DFT results

Task: estimate the DFT-r2SCAN result for Mg2NiPdGa4 (space group Amm2).
Answer: G 36.0 GPa, elastic modulus (E) 95.8 GPa, Poisson coefficient 0.33, density ρ 6.35 g cm⁻³, bulk modulus B 93.9 GPa and universal anisotropy index A^U 0.93

Task: estimate the DFT-r2SCAN result for Pr3Si2O8Cl (space group C2/c).
Answer: G 51.4 GPa, elastic modulus (E) 134 GPa, Poisson coefficient 0.30, density ρ 5.28 g cm⁻³, bulk modulus B 112 GPa and universal anisotropy index A^U 0.23

Task: estimate the DFT-r2SCAN result for BaGeSi (space group Pmmm).
Answer: G 21.7 GPa, elastic modulus (E) 54.6 GPa, Poisson coefficient 0.26, density ρ 4.68 g cm⁻³, bulk modulus B 33.4 GPa and universal anisotropy index A^U 1.5

Q: What does DFT-r2SCAN give for La3ZnGa2 (space group P4/mmm)?
A: The G is 27.0 GPa, the elastic modulus (E) is 69.2 GPa, the Poisson coefficient is 0.28, the density ρ is 6.42 g cm⁻³, the bulk modulus B is 52.5 GPa and the universal anisotropy index A^U is 0.61.